{"formula": "monoclinic Ti-Ta-Mo compound Ti3TaMo", "sg": "C2/m, #12", "xc": "r²SCAN", "mean Bader charge (Ti) [e]": 0.66, "mean Bader charge (Ta) [e]": -0.53, "mean Bader charge (Mo) [e]": -1.46}
{"formula": "orthorhombic scandium osmium boride ScOs3B4", "sg": "Cmcm, #63", "xc": "r²SCAN", "mean Bader charge (Sc) [e]": 1.66, "mean Bader charge (Os) [e]": -0.32, "mean Bader charge (B) [e]": -0.18}
{"formula": "tetragonal cesium lanthanum neptunium oxide Cs4LaNp3O12", "sg": "I4/mmm, #139", "xc": "r2SCAN+U", "mean Bader charge (Cs) [e]": 0.83, "mean Bader charge (La) [e]": 2.20, "mean Bader charge (Np) [e]": 2.77, "mean Bader charge (O) [e]": -1.15}
{"formula": "trigonal La-Au-Sn-Bi compound La2Au4SnBi", "sg": "P-3m1, #164", "xc": "r²SCAN", "mean Bader charge (La) [e]": 1.68, "mean Bader charge (Au) [e]": -0.85, "mean Bader charge (Sn) [e]": 0.11, "mean Bader charge (Bi) [e]": -0.06}
{"formula": "monoclinic C20H10Br2N2", "sg": "C2/c, #15", "xc": "r2SCAN+rVV10", "mean Bader charge (C) [e]": 0.10, "mean Bader charge (H) [e]": 0.07, "mean Bader charge (N) [e]": -1.26, "mean Bader charge (Br) [e]": -0.05}
{"formula": "monoclinic strontium osmium nitride Sr2OsN4", "sg": "P21/m, #11", "xc": "r²SCAN", "mean Bader charge (Sr) [e]": 1.57, "mean Bader charge (Os) [e]": 1.95, "mean Bader charge (N) [e]": -1.27}
{"formula": "hexagonal lanthanum nickel phosphide LaNiP", "sg": "P63/mmc, #194", "xc": "r²SCAN", "mean Bader charge (La) [e]": 1.55, "mean Bader charge (Ni) [e]": -0.32, "mean Bader charge (P) [e]": -1.24}
{"formula": "hexagonal magnesium zirconium antimonide MgZr6Sb2", "sg": "P-62m, #189", "xc": "r²SCAN", "mean Bader charge (Zr) [e]": 0.46, "mean Bader charge (Sb) [e]": -1.85}